We ran r2SCAN on Au₂Mg₄Sr (No. 136) and found that its NN Mg–Au separation is 2.80 Å and its NN Sr–Au separation is 3.35 Å.
When UAg₃I₂F₆ (No. 12) is calculated with r2SCAN+U, the NN U–F separation is 2.08 Å, the NN Ag–F separation is 2.70 Å and the NN Ag–I separation is 2.70 Å.
We ran r2SCAN on MoNbSi₄ (No. 3) and found that its shortest Si–Si bond length is 2.53 Å, its NN Mo–Si separation is 2.55 Å and its NN Nb–Si separation is 2.58 Å.
We ran r2SCAN+rVV10 on Ag₂RbPSe₄ (No. 121) and found that its NN P–Se separation is 2.22 Å, its NN Ag–Se separation is 2.70 Å and its NN Rb–Se separation is 3.34 Å.
We ran r2SCAN on LaCo2GeN (Cmcm) and found that its NN Co–N separation is 1.83 Å, its NN Co–Ge separation is 2.45 Å and its NN La–N separation is 2.65 Å.
When Ir₃TaMg₂ (No. 65) is calculated with r2SCAN, the NN Ta–Ir separation is 2.64 Å and the NN Mg–Ir separation is 2.70 Å.
We ran r2SCAN on Zn6Ga8Al (P-31m) and found that its NN Zn–Ga separation is 2.59 Å and its NN Zn–Al separation is 2.68 Å.
We ran r2SCAN on Fe2WAl (P4/mmm) and found that its NN Fe–Al separation is 2.59 Å and its NN Fe–W separation is 2.59 Å.
We ran r2SCAN+rVV10 on Np₂BaK₂S₇ (No. 139) and found that its NN Np–S separation is 2.43 Å, its NN K–S separation is 3.16 Å and its NN Ba–S separation is 3.49 Å.
When Ca₄K₂Si₈O₂₁ (No. 2) is calculated with r2SCAN, the NN Si–O separation is 1.57 Å, the NN Ca–O separation is 2.24 Å and the NN K–O separation is 2.61 Å.
We ran r2SCAN+rVV10 on Tl₅NaI₆ (No. 12) and found that its NN Na–I separation is 3.23 Å and its NN Tl–I separation is 3.44 Å.
We ran r2SCAN on AuNaSe₂ (No. 14) and found that its NN Au–Se separation is 2.47 Å and its NN Na–Se separation is 2.95 Å.